DFT results

Calculations on Ti2CSi (space group R-3m) (at 2 GPa) with PBE+rVV10L yield a theoretical band-gap energy of 0.00 eV.
With PET-OMAD-S (machine-learned potential), we obtain for phenacite-type Ge3N4 (started as P63) an average volume per atom of 12.4 Å3/atom.
With r2SCAN meta-GGA, we obtain for ordered Sn2Al0.5In0.5N (space group P-6m2) an average volume per atom of 20.4 Å3/atom.
Calculations on VC (space group Fm-3m) (on the lattice of TiC) with DFT (PBEsol) (remark: without LO-TO splitting) yield a top zone-centre optical mode of 431 cm⁻¹.
With PET-OMat-S (machine-learned potential), we obtain for MgGePb2N4 (space group Fmm2) a ΔE vs. I-4 order of 46.05 meV/atom.
Calculations on ordered Ge0.6Si0.4 (space group R3m) (+1.5% biaxial strain in the (100) plane) with SevenNet-l3i5 (machine-learned potential) yield an average volume per atom of 22.7 Å3/atom.
With r2SCAN meta-GGA, we obtain for VZrHf2O8 (space group Cmmm) an enthalpy of formation of -3.50 eV/atom.
With SevenNet-l3i5 (machine-learned potential), we obtain for Li2TaNbS6 (space group R-3) an average volume per atom of 19.1 Å3/atom.